Calculations on Al4BSb5 [R3m, #160] with SevenNet-0 (machine-learned potential) yield a volume of 27.6 Å³/atom.

Calculations on Na2KCsSe2 [P4mm, #99] with PBEsol yield an elastic constant C13 of 16.59 GPa, an elastic constant C33 of 29.57 GPa, an elastic constant C44 of 7.24 GPa, a Poisson's ratio (Hill average) of 0.304, a longitudinal speed of sound in a polycrystal of 3.143 km/s and a transverse speed of sound in a polycrystal of 1.667 km/s.

With PET-OMAD-S (machine-learned potential), we obtain for InNa3Cl6 [R-3, #148] a bulk modulus of 22 GPa.

Calculations on HgPb2I3Cl [Cm] with PBEsol yield a bulk modulus of 4 GPa.